Computed values

DFT (r2SCAN) gives ZrFe3Si2 in C2/m a spectral bandwidth of optical hyperbolicity of 0.00 eV, a chroma C* of 4, a CIE 1976 lightness (L*) of 77, an a* value of -1, a b* color value (+ yellow, − blue) of 4 and a lowest plasma energy ħω_p over all polarisations of 1.27 eV. r2SCAN0 gives Sr2ZnSi2O7 in P-421m a theoretical minimum direct energy gap of 7.36 eV, a ρ of 4.15 g cm⁻³ and a ΔE vs. competing phases of -26 meV/atom.